First-principles data

SCAN+rVV10 run on Ag9Cu3Sn4 (Pm), Ge incorporated on the Sn sublattice (GeSn) (site 4 of 4), substitution level 1/8 finished: density of states within about 0.4 eV of the Fermi level = 0.280 states/eV per atom
PBEsol run on BiMg6Sn5 (C2/m), neutral Sn interstitial (Sn_i), 24-site supercell finished: density of states within about 0.4 eV of the Fermi level = 0.410 states/eV per atom
MS-B86bl run on Ga2SbSr5 (Fmmm), neutral Sr vacancy (VSr) (14-fold site), 32-site supercell finished: density of states within about 0.4 eV of the Fermi level = 0.809 states/eV per atom
PBEsol run on D024 Pd3Ti, As incorporated on the Ti sublattice (AsTi) (site 2 of 2), 8.33% As substitution (remark: doubtful: the average over energy may be far from the value at the Fermi level itself, and can even change the other way) finished: density of states within about 0.4 eV of the Fermi level = 0.419 states/eV per atom
PBEsol run on Al4CoCuRu2 (P4mm) finished: magnetic moment = 0.0 μB per atom
r2SCAN run on B1 lead selenide, vanadium incorporated on the Pb sublattice, substitution level 1/16 finished: substitution energy = 0.2 eV
HSE06 run on Bi2F8Ni, Hf incorporated on the Bi sublattice (HfBi) in a sheet, substitution level 1/6 (remark: not the ground state) finished: computed gap between filled and empty levels = 1.395 eV, net spin moment of the cell = 5 μB, largest spin moment on one atom = 1.800 μB
mBEEF run on layered perovskite strontium orthotitanate, As incorporated on the O sublattice (AsO) (next to 1 Ti), substitution level 1/20 finished: net spin moment of the cell = 1 μB, largest spin moment on one atom = 0.365 μB
r2SCAN+D3(BJ) run on Cl2NbSe2 (P-1), two-dimensional crystal, 2-layer stack finished: electron affinity = 4.1 eV
r2SCAN run on L12 Fe3Ge, Mn incorporated on the Fe sublattice (MnFe), substitution level 1/24 finished: lattice constant a = 3.665 Å, mean distance from the doped site to its 12 nearest neighbours = 2.606 Å, change in volume per atom = -0.077 %
r2SCAN+rVV10 run on HNi2 (P-3m1), neutral C interstitial (C_i), 27-site supercell finished: density of states within about 0.4 eV of the Fermi level = 0.979 states/eV per atom, net spin moment of the cell = 0.000 μB, largest spin moment on one atom = 0.000 μB
HSE06+D3(BJ) run on ZrMo3S5Te3 (P3m1), neutral Te-on-S antisite (site 2 of 5), 36-atom cell (remark: doubtful) finished: net spin moment of the cell = 1.944 μB
PBEsol+D3 run on Ca2MgPAs (Cmc21), neutral As vacancy, 30-atom cell (remark: doubtful: the moment doesn't fit the electron count, so bands are partly filled on this k-mesh) finished: net spin moment of the cell = 0.652 μB, largest spin moment on one atom = 0.021 μB
PBEsol run on W3Mo2Si10 (I4/mmm) finished: density of states within about 0.4 eV of the Fermi level = 0.127 states/eV per atom, shear modulus (Hill average) = 196.6 GPa, Young's modulus (Hill average) = 457.9 GPa, elastic constant C11 = 432.9 GPa, elastic constant C12 = 123.0 GPa, elastic constant C13 = 98.53 GPa
PBEsol run on HgP2Sr2 (Cmc21), neutral Sr vacancy (VSr) (5-fold site), 30-atom simulation cell, with respect to the elemental phases (remark: doubtful) finished: formation energy = 4.4 eV
r2SCAN+D3(BJ)-ATM run on Ba5Bi2O2 (C2/m), (110) surface, 10.3 Å film finished: ionization energy = 3.3 eV
r2SCAN+rVV10 run on Ge4Hf3Ni2 (C2/m) finished: formation energy = -0.6 eV per atom
SOGGA run on Au4RhY5 (P4/mmm) finished: computed band gap = 0.0 eV
HSE06 run on Cu3Ir2 (R-3m), (10-11) surface plane, 4.6 Å thick finished: density of states within about 0.2 eV of the Fermi level = 0.526 states/eV per atom
PBEsol run on ordered InAs0.25P0.125Sb0.625 (Cm) finished: formation energy = -0.1 eV per atom
MACE-MPA-0 (machine-learned potential) run on Mo2NiRh (I4/mmm) finished: elastic constant C44 = 147.9 GPa, Poisson's ratio (Hill average) = 0.313, longitudinal speed of sound in a polycrystal = 6.164 km/s, transverse speed of sound in a polycrystal = 3.217 km/s, elastic Debye temperature = 443.6 K
r2SCAN run on Se4SnY5 (I4/m), (100) surface plane, 4.6 Å thick (remark: doubtful) finished: density of states within about 0.2 eV of the Fermi level = 0.407 states/eV per atom
PBEsol run on cubic perovskite BaMoO3 (Pm-3m), Cr incorporated on the Mo sublattice (CrMo), substitution level 1/8 (remark: doubtful) finished: substitution energy = -0.1 eV
r2SCAN run on platinum digermanide (PtGe2) (Fm-3m), (110) surface plane, 10.6 Å thick finished: work function = 4.8 eV
PBEsol run on GeSc6Te5 (C2/m) (remark: without LO-TO splitting) finished: highest zone-center phonon = 259 cm⁻¹
rVV10 run on ordered Hf0.75Ti0.25Se2 (P2/m) finished: formation energy = -1.2 eV per atom
PBEsol run on Sc4RuCu2Ga (R-3m), neutral Ga vacancy, 32-atom cell, from the pure elements finished: formation energy = 2.2 eV
HSE06 run on AgO2Pd (C2/m) finished: computed smallest direct gap = 2.168 eV
revPBE0 run on Mg8PSe7 (Cm), well-separated dopants finished: computed gap between filled and empty levels = 2.188 eV, net spin moment of the cell = 2 μB, largest spin moment on one atom = 0.501 μB
PBEsol run on Ga5P2As2Sb (C2), (100) surface, 8.9 Å film finished: electron affinity = 4.0 eV
r2SCAN run on ζ′-Au5Sn, vanadium incorporated on the Sn sublattice, substitution level 1/4 (remark: doubtful) finished: substitution energy = 0.0 eV
MS-B86bl run on C3CrMoW (Amm2) finished: density of states within about 0.4 eV of the Fermi level = 0.251 states/eV per atom